Calculated properties

Calculations on the reaction Ru(dmbd)(CO)3* + O* → Ru(CH3C(CH2)C(CH2)CH2)(CO)3* + OH* on Ru(10-15) (dmbd: 2,3-dimethylbutadiene) with rev-vdW-DF2 (remark: this method puts whole depositions too far uphill) yield a reaction energy E_rxn, non-interacting separate adsorbates of -0.57 eV.

Calculations on AlHCl2* → AlHCl* + Cl* on Co(0001) with optB88-vdW//rev-vdW-DF2 (remark: this method puts whole depositions too far uphill; a bond is so stretched that an adsorbate may be little more than its pieces) yield a reaction energy E_rxn, non-interacting separate adsorbates of -0.04 eV.

Calculations on SiH2CH3* → SiHCH3* + H* on Ni(111) with r2SCAN+rVV10//rev-vdW-DF2 (remark: not checked against measurements) yield a reaction energy E_rxn, non-interacting separate adsorbates of -0.22 eV.

Calculations on CH3N* → CH2N* + H* on Mo(110) with RPBE//rev-vdW-DF2 (remark: not checked against measurements) yield a reaction energy E_rxn, non-interacting separate adsorbates of -0.05 eV.

With PBE0-D3(BJ) on r2SCAN+rVV10 geometries, we obtain for the reaction Si-O + HF → Si-F + H-O of one molecule with one Si-O bond in Hf2Si2O5N2 in the amorphous state (at one 1.64 Å bond picked for a low transition state and for a low product, with the attacked Si bonded to 3 O and 1 N, and the leaving O to 1 Si and 2 Hf at angles of 90° and 138° to the bond) (remark: the same calculation in r2SCAN+rVV10 missed its lab check on reaction energies; a learned potential made the glass; other bonds change too; the search is unsure in glasses with a metal; the attacked bond doesn't fully break) an energy of the product minus that of the free molecule plus the empty glass of -0.83 eV.

With optB88-vdW//rev-vdW-DF2, we obtain for SiBr4(ads) → SiBr3(ads) + Br(ads) on Si-terminated NbSi2(10-12) (remark: not checked against measurements) a reaction energy E_rxn, non-interacting separate adsorbates of -1.41 eV.

With HSE06-D3(BJ)//r2SCAN+rVV10, we obtain for the etch step HBr(g) → Br (on 1 Al) + H (on 1 N) (HBr splitting its H-Br bond, starting over Al and N) on adsorbate-free AlN(10-10) (cell area 0.93 nm²) (remark: not checked against measurements) a reaction energy from separated reactants to product of -3.65 eV.

With HSE06-D3(BJ)//r2SCAN+rVV10, we obtain for the reaction O-H* + Zr(NMe2)4 → O-Zr(NMe2)3* + HNMe2 (first ligand exchange) on amorphous Ta2O5 with 4.7×10¹⁴ OH/cm² (1.27 nm² supercell) (remark: not checked against measurements; one patch of a glass that a learned potential made; other bonds change too) a reaction energy ΔE, separated reactants → separated products of -1.88 eV and a desorption energy of the gaseous product of 0.32 eV.

Calculations on the reaction AlCpCl* → Al(Cp)* + Cl* on Al-terminated Al3Ti(110) with rev-vdW-DF2 (remark: this method puts whole depositions too far uphill) yield a reaction energy E_rxn, non-interacting separate adsorbates of 0.28 eV.

With rev-vdW-DF2//r2SCAN+rVV10, we obtain for the reaction SiH2Cl2(g) → SiH2Cl* + Cl* (dissociative adsorption; SiH2Cl goes to the N atom and Cl to the Ga atom) at two bonded surface atoms (bare Ga and bare N) on clean GaN(10-10) (1.32 nm² cell) (remark: not checked against measurements) a reaction energy relative to the separated reactants of -2.66 eV.

Calculations on the elementary step MoOCl* → MoCl* + O* on β-Mo2N(001) (Mo/N termination) with rev-vdW-DF2 (remark: this method puts whole depositions too far uphill) yield a reaction energy E_rxn, non-interacting separate adsorbates of 1.27 eV.

With rev-vdW-DF2, we obtain for CH3CH2CH2CH2(ads) → CH3CH2CH2CH(ads) + H(ads) on Si-terminated Mo3Si(110) (remark: not checked against measurements) a reaction energy E_rxn, non-interacting separate adsorbates of 0.75 eV.

Calculations on CHNH2(ads) → CNH2(ads) + H(ads) on Si-terminated CoSi2(111) with optB88-vdW//rev-vdW-DF2 (remark: not checked against measurements) yield a reaction energy E_rxn, non-interacting separate adsorbates of 0.09 eV.

With optB88-vdW//r2SCAN+rVV10, we obtain for the reaction [C2H5O]* + MoCl5 → Cl* + [C2H5O]MoCl4 at a full inhibitor layer of ethanol (bound by EtOH + OH* → C2H5O* + H2O; 5.4 per nm²) on amorphous Al2O3 with 7.2 OH per nm² (1.11 nm² cell) (remark: not checked against measurements; in the adsorbed product the ligand only bridges to the surface; one patch of a glass that a learned potential made; the slab has a lower form) a ΔE_rxn (separated reactants → adsorbed products) of -1.90 eV.

With optB88-vdW//rev-vdW-DF2, we obtain for the conversion of H2* + F* to HF* + H* over IrSi(011) with Si termination (b the shortest axis, c the longest) (remark: not checked against measurements) a reaction energy E_rxn, non-interacting separate adsorbates of 1.13 eV.

With ωB97M-V//r2SCAN+rVV10, we obtain for the etch step HF(g) → F (on 1 Si) + H (on 1 N) (HF splitting its H-F bond, starting over Si and N) on bare (0001) surface of β-Si3N4 (1.50 nm² supercell) (remark: not checked against measurements; the surface is metastable, as it has a lower form) a reaction energy from the separated reactants to the product of -3.73 eV and a ΔE of the same dissociation (separated reactants → most stable product found, not necessarily bonded as written) of -4.21 eV.

Calculations on the etch step (*Si)SiBr3 → *SiBr + SiBr2(g) (SiBr2 leaving; once the site has reacted with 2 HBr) on Si(100)-(2×1), with one H on each dimer atom (1.18 nm² cell) with HSE06-D3(BJ)//r2SCAN+rVV10 (remark: not checked against measurements; may include the relief of strain in an etched pit) yield a reaction energy (to the adsorbed products, before desorption) of 1.36 eV.

With RPBE//rev-vdW-DF2, we obtain for the reaction CCHCHC* → CHCHC* + C* on Mo/Si-terminated tetragonal MoSi2(110) (remark: not checked against measurements) a reaction energy E_rxn, non-interacting separate adsorbates of -0.03 eV.

With RPBE//rev-vdW-DF2, we obtain for the reaction cyclo[CH2CH2CH2CHCH2CH2CHCH]* → cod* + H* on Rh(211) (cod: 1,5-cyclooctadiene) (remark: not checked against measurements) a reaction energy E_rxn, non-interacting separate adsorbates of -0.56 eV.

With rev-vdW-DF2, we obtain for the bond-breaking step that turns adsorbed TiF2 into adsorbed TiF plus fluorine adatom on Si/Ti-terminated Ti5Si3(0001) (remark: this method puts whole depositions too far uphill; the program warned about an electronic state) a reaction energy E_rxn, non-interacting separate adsorbates of -0.31 eV.

With rev-vdW-DF2//r2SCAN+rVV10, we obtain for the reaction [C6H6N]H* + HfCl4 → [C6H6N]HfCl3* + HCl at a full inhibitor layer of aniline (bound by aniline → aniline*; 1.8 per nm²) on clean (111) facet of Pt (surface cell area 1.67 nm²) (remark: not checked against measurements) an overall reaction energy, separated reactants to separated products of 0.84 eV.

Calculations on CH3NH* → CH2NH* + H* on W(110) with optB88-vdW//rev-vdW-DF2 (remark: not checked against measurements) yield a reaction energy E_rxn, non-interacting separate adsorbates of -0.54 eV.

With RPBE//rev-vdW-DF2, we obtain for CH2CH2OH* → CH2CHOH* + H* on Cu(111) (remark: not checked against measurements) a reaction energy E_rxn, non-interacting separate adsorbates of 0.06 eV.

With RPBE//r2SCAN+rVV10, we obtain for the reaction Pb (adatom) + Si (top layer) → Pb (top layer) + Si (adatom) (an adatom's exchange into the top layer) on clean Si(001)-(2×1) under −1.5% biaxial strain (2.29 nm² supercell) (remark: not checked against measurements) a reaction energy of 0.43 eV.

With optB88-vdW//r2SCAN+rVV10, we obtain for the reaction [C5H7O2]* + Mo(C6H6)2 → [C5H7O2]Mo(C6H6)* + C6H6 at a full inhibitor layer of acetylacetone (enol) (bound by Hacac → C5H7O2* + ½ H2; 3.4 per nm²) on clean (100) surface of TiN (surface cell area 1.78 nm²) (remark: not checked against measurements; a structure isn't fully relaxed) a ΔE_rxn (separated reactants → adsorbed products) of 0.72 eV and an overall reaction energy, separated reactants to separated products of 1.17 eV.

Calculations on the etch step *AlF + *F → AlF2(g) (the Al is an adatom, and takes F from the terrace) on Al(111) at a terrace loading of 3.6 F/nm² (1.10 nm² supercell) with r2SCAN+rVV10 (remark: not checked against measurements) yield a reaction energy to the adsorbed products, before desorption of -0.51 eV.

With r2SCAN+rVV10//rev-vdW-DF2, we obtain for fluorine transfer from adsorbed Al(N(CH3)2)F to the Al/Ir-terminated IrAl(110) surface leaving adsorbed Al(N(CH3)2) (remark: this method puts whole depositions too far uphill) a reaction energy E_rxn, non-interacting separate adsorbates of 1.29 eV.

Calculations on the reaction CH3* + H* → CH4(g) (recombinative desorption) at two neighbouring top atoms (Ga-CH3 and Ga-H) on (0001)-oriented GaN with an otherwise H-terminated surface and one Si in place of the nearest top atom of the same kind that is not bound to the reacting site (three-quarters of the surface atoms H-terminated, A = 1.05 nm² per cell) with r2SCAN+rVV10 (remark: not checked against measurements; its electronic state is in doubt) yield a net reaction energy to the desorbed, separated products of 1.96 eV.

Calculations on the bond-breaking step that turns adsorbed Al(CH3)BrCl into adsorbed Al(CH3)Br plus chlorine adatom on Al/Sc-terminated Al3Sc(111) with optB88-vdW//rev-vdW-DF2 (remark: this method puts whole depositions too far uphill) yield a reaction energy E_rxn, non-interacting separate adsorbates of -0.10 eV.

With RPBE//rev-vdW-DF2, we obtain for O transfer from adsorbed cyclo[CH(O)CHCH2CH2CHCH] to the Ir(111) surface to form adsorbed chd (chd: 1,3-cyclohexadiene) (remark: not checked against measurements) a reaction energy E_rxn, non-interacting separate adsorbates of -0.51 eV.

With r2SCAN+rVV10//rev-vdW-DF2, we obtain for the reaction H2* + F* → HF* + H* on Si-terminated C49-TiSi2(021) (axes a < c < b) (remark: not checked against measurements) a reaction energy E_rxn, non-interacting separate adsorbates of 0.73 eV.

Calculations on dissociation of adsorbed Si3H8 into SiH3SiHSiH3* and H* on Si-terminated t-WSi2(112) (tetragonal) with optB88-vdW//rev-vdW-DF2 (remark: not checked against measurements) yield a reaction energy E_rxn, non-interacting separate adsorbates of -1.30 eV.